Simulation summary

SiH$_{3}$CH$_{3}$ adsorbed on the Si-terminated TiSi(210) surface (b < c < a) by rev-vdW-DF2 => closest Si(ads)–Ti(surf) contact 2.72 Å, shortest Si-Si bond length at the adsorbate/surface interface 2.86 Å, closest H(ads)–Ti(surf) contact 1.85 Å, adsorbate C–H bond length 1.10 Å, adsorbate C–Si bond length 1.89 Å, longest intra-adsorbate Si-H bond length 1.64 Å
SiH2(NHtBu)2 adsorbed on bare C54-TiSi2(001), coverage 0.64 per nm², intact by r²SCAN+rVV10 (remark: the thin slab distorts; the surface is metastable, as it has a lower form; at best metastable, as a reacted form is lower in r2SCAN+rVV10) => shortest bond length between an Si atom of the adsorbate and an Ti atom of the surface 2.87 Å, shortest Si–Si adsorbate–surface bond 2.39 Å, shortest bond length between an N atom of the adsorbate and an Si atom of the surface 2.05 Å, shortest bond length between an H atom of the adsorbate and an Ti atom of the surface 1.91 Å, largest Δd(Si-H) on adsorption 0.169 Å, largest Δd(Si-N) on adsorption 0.119 Å